LDA run on URh2Ge2 (Cmme, no. 67), tin substituting for germanium (5-fold site), 1 in 12 (remark: not the ground state; doubtful: it includes the strain energy of another functional's geometry) finished: energy of substitution = 0.9 eV
mBEEF run on NbCo4Ni (F-43m, no. 216), tungsten substituting for niobium, 1 in 4 (remark: doubtful: it includes the strain energy of another functional's geometry) finished: energy of substitution = 1.0 eV
HSE06 run on wurtzite-derived Mg2PN3, iron substituting for phosphorus, 1 in 6 (remark: doubtful: the run may have ended in a false, metastable or unconverged electronic or spin state) finished: energy of substitution = 5.0 eV
mBEEF run on MgAgSb (I-4c2, no. 120), bismuth substituting for antimony, 1 in 8 (remark: doubtful: it includes the strain energy of another functional's geometry) finished: energy of substitution = 0.3 eV
GGA-PBEsol run on KZnAs (P-6m2, no. 187), sulfur substituting for arsenic, 1 in 12 (remark: doubtful) finished: energy of substitution = -0.4 eV
r2SCAN+D3(BJ)-ATM run on Cs4Au2AsBi (Amm2, no. 38), germanium substituting for bismuth, 1 in 4 (remark: doubtful: it includes the strain energy of another functional's geometry) finished: energy of substitution = 1.1 eV
GGA-PBEsol run on Ti5PtZn2 (C2/m, no. 12), indium substituting for zinc, 1 in 8 finished: energy of substitution = 0.1 eV
LDA run on Mo3Co (Pm-3n, no. 223), iron substituting for cobalt, 1 in 8 (remark: doubtful: it includes the strain energy of another functional's geometry) finished: energy of substitution = 0.0 eV
GGA-PBEsol run on Ta2GaC MAX phase (P63/mmc, no. 194), vanadium substituting for tantalum, 1 in 16 finished: energy of substitution = 0.1 eV
HSE06 run on chalcopyrite CdSiAs2 (I-42d), Sr substituting for Cd, 1 in 8 finished: energy of substitution = -0.5 eV
r²SCAN run on K8Na3Tl13 (R-3m, no. 166), barium substituting for potassium (12-fold site), 1 in 8 finished: energy of substitution = -0.6 eV
r2SCAN+D3(BJ)-ATM run on Mg3Nb6O11 (P-3m1), Br substituting for O (next to 1 Mg and 3 Nb), 1 in 22 (remark: doubtful: it includes the strain energy of another functional's geometry) finished: energy of substitution = 4.1 eV
HSE06 run on Y3Rh9Sn3Si2 (P-62m, no. 189), lutetium substituting for yttrium, 1 in 6 finished: energy of substitution = 0.0 eV
HSE06 run on La2Ni4GeP3 (P-4m2, no. 115), antimony substituting for germanium, 1 in 4 finished: energy of substitution = 0.7 eV
HSE06 run on Ca2Ga2O5 (Ima2), Cd substituting for Ca, 1 in 8 finished: energy of substitution = 4.3 eV
r²SCAN run on α-Ta2C (P-3m1), Co substituting for Ta, 1 in 18 (remark: doubtful) finished: energy of substitution = 2.9 eV
PET-OMat-S (machine-learned potential) run on Pt2Ni3CuAl6 (Cm, no. 8), gallium substituting for platinum (next to 8 Al, 1 Cu, 4 Ni and 1 Pt), 1 in 6 finished: energy of substitution = 2.5 eV
vdW-DF-cx run on TiSn2S2Se4 (P-3m1, no. 164), scandium substituting for titanium, 1 in 4 (remark: doubtful: it includes the strain energy of another functional's geometry) finished: energy of substitution = -0.9 eV
r²SCAN run on Ti2MnIn (P4/mmm), Hg substituting for In, 1 in 8 finished: energy of substitution = 0.2 eV
GGA-PBEsol run on LiLa2FeO6 (R-3, no. 148), yttrium substituting for lanthanum, 1 in 8 (remark: not the ground state) finished: energy of substitution = 0.4 eV
r²SCAN run on A15 Mo3Si (Pm-3n), Cu substituting for Mo, 1 in 24 finished: energy of substitution = 1.9 eV
GGA-PBEsol run on Bi2Ge3O9 (P63/m, no. 176), gallium substituting for germanium, 1 in 6 finished: energy of substitution = 1.5 eV
GGA-PBEsol run on D019 MoCo3, zirconium substituting for cobalt, 1 in 18 finished: energy of substitution = 1.7 eV
r2SCAN+rVV10 run on ordered CoGe0.5Si0.5 (R3, no. 146), antimony substituting for germanium (site 2 of 2), 1 in 8 (remark: doubtful: it includes the strain energy of another functional's geometry) finished: energy of substitution = 1.5 eV